Calculations on a vacancy of O in wurtzite BeO (P63mc) (net spin 1 μB at charge -3 and 0 μB at charge -4, in a metastable form at charge -3) with HISS (remark: one charge is never the lowest (negative U); the same atoms are lower as another defect; an unsure charge correction; such values missed their lab check) yield a vertical photoionization energy (electron release from charge -4) of 3.36 eV and a vertical emission energy if radiative (hole capture at charge -4) of 7.49 eV.

With r2SCAN molecular dynamics, we obtain for one impact of a neutral 5 eV Cl atom on freestanding graphene (incident along the normal, on a line that passes 1.10 Å from C at the top and 1.11 Å from C at the top, slab at 0 K) (remark: an atom too slow to escape was removed all the same; one trajectory, not a mean) a kinetic energy of the atoms that stay (at the run's end, after 156 fs) of 2.95 eV, a gain in potential energy (at the run's end, after 156 fs) of 1.69 eV and an energy carried off by the damping that stands for the surrounding solid (at the run's end, after 156 fs) of 0.23 eV.